Simulation summary

At the PBEsol level, Zn5MgO6 in P3m1 shows a calculated widest gap near the Fermi level of 0.953 eV and a calculated gap between filled and empty levels of 0.953 eV.
At the GFN1-xTB (tight binding) level, ST12 germanium shows a calculated widest gap near the Fermi level of 0.545 eV and a calculated gap between filled and empty levels of 0.545 eV.
According to HSE06@PBE, a neutral nitrogen self-interstitial in AlGaN2 in C222 (in-plane biaxial strain of -1.5%, (110) orientation (pseudocubic {100}), 32-atom simulation cell) (remark: doubtful) has a calculated widest gap near the Fermi level of 1.769 eV.
At the PBEsol level, a substitutional arsenic impurity at the bismuth site in a sheet of BiSbSe3 (site fraction 1/7) shows a calculated widest gap near the Fermi level of 0.576 eV and a calculated gap between filled and empty levels of 0.576 eV.
At the r2SCAN level, Cd4SrBaAs4 in P-3m1 shows a calculated widest gap near the Fermi level of 0.654 eV and a calculated gap between filled and empty levels of 0.654 eV.
As measured, Mg0.5Zn0.5O (alloy) has a band gap of 4.5 eV (film). According to PBE, neutral lithium in an interstitial position in ZnMgO2 in R-3m (28-site supercell) has a calculated widest gap near the Fermi level of 2.601 eV and a calculated gap between filled and empty levels of 0.000 eV.
According to PBE+D3(BJ), ZnMg3O4 in P4/mmm (at a (001) biaxial strain of +1.6%) has a calculated widest gap near the Fermi level of 1.915 eV and a calculated gap between filled and empty levels of 1.915 eV.
According to PBE, a two-dimensional crystal of gallium(II) sulfide has a calculated widest gap near the Fermi level of 2.348 eV and a calculated gap between filled and empty levels of 2.348 eV.